Simulation summary

Compound & Symmetry & Method & net spin moment [μB/atom] \\
\hline
rhombohedral Na$_5$Ce$_3$O$_8$ & No. 166 & r²SCAN+U & 0.06 \\
Ba2Ru3O9 & I23 & DFT (r2SCAN) & 0.00 \\